Formula & Space group & System & Theory & Remark & Maximum zone-center phonon frequency (no LO-TO splitting) [cm⁻¹] & observed \\
\hline
As1 Li6 Sb1 & P$\bar{6}$m2, hexagonal & - & DFT-PBEsol & without LO-TO splitting & 462 & - \\
C3 Si2 Zr1 & Imm2, orthorhombic & lattice fixed to that of TiSi$_2$C$_3$ & hybrid DFT (HSE06) & without LO-TO splitting & 891 & - \\
TiNi3 & Pm-3m & on the lattice of TiRh3 & GAM & without LO-TO splitting & 192 & - \\
K2RhO2F & P-3m1 & - & hybrid DFT (HSE06) & without LO-TO splitting & 536 & - \\
Ga1 N4 Sc1 Y2 & Cmmm, orthorhombic & - & DFT-PBEsol & without LO-TO splitting & 641 & - \\
Be3ZnSe4 & Amm2 & - & DFT (r2SCAN) & without LO-TO splitting & 557 & - \\
Al1 As2 Bi1 In2 & Cm, monoclinic & lattice fixed to that of In$_2$AlAs$_2$Sb & DFT (r2SCAN) & without LO-TO splitting & 353 & - \\
Co1 F6 Lu1 & R$\bar{3}$, rhombohedral & - & DFT (r2SCAN) & doubtful: the run may have ended in a false, metastable or unconverged electronic or spin state; without LO-TO splitting & 609 & - \\
MgCd2HgS4 & Pm & +1.2% uniaxial strain along [001] & DFT (r2SCAN) & without LO-TO splitting & 334 & - \\
LaCuGe2 & R-3m & - & DFT (r2SCAN) & without LO-TO splitting & 197 & - \\
Br1 Pb1 Te1 Tl1 & R3m, rhombohedral & - & DFT (r2SCAN) & without LO-TO splitting & 117 & - \\
Pb1 Se1 & P3m1, trigonal & - & rVV10 & without LO-TO splitting & 111 & Pb1 Se1 (NaCl type, Fm-3m): zone-centre TO phonon = 44 cm⁻¹ (77 K) \\
AgH4MoNSe4 & I-4 & - & PET-OMAD-S+D3(BJ) (machine-learned potential) & without LO-TO splitting & 3201 & - \\
Ge1 Ir1 Li1 Zr1 & F$\bar{4}$3m, cubic & - & DFT-PBEsol & without LO-TO splitting & 397 & - \\
Co1 Mg1 Mn1 Ni1 & F$\bar{4}$3m, cubic & - & hybrid DFT (HSE06) & doubtful; without LO-TO splitting & 300 & - \\
Ba2MgPd & R3m & - & DFT-PBEsol & without LO-TO splitting & 248 & - \\
Hf4Cr & I4/m & at 6 GPa & SevenNet-0 (machine-learned potential) & without LO-TO splitting & 173 & - \\
Nb1 Pd2 & Immm, orthorhombic & external pressure of 6 GPa & PET-OMat-S (machine-learned potential) & without LO-TO splitting & 199 & - \\
Hg1 Mg3 O4 & Pmm2, orthorhombic & - & PET-OMat-S (machine-learned potential) & without LO-TO splitting & 582 & - \\
Li2SrI4 & C2/m & - & DFT-PBEsol & without LO-TO splitting & 313 & - \\
Mo1 Pt1 Zn1 & P4mm, tetragonal & - & DFT-PBEsol & without LO-TO splitting & 244 & - \\
Pb1 Si3 Sn4 & R3m, rhombohedral & - & HISS & without LO-TO splitting & 475 & - \\
Cu1 Ir1 Pt2 & Pmmm, orthorhombic & - & HISS & without LO-TO splitting & 212 & - \\
C2 Ga1 Si1 V4 & P$\bar{6}$m2, hexagonal & - & DFT-PBEsol & without LO-TO splitting & 711 & - \\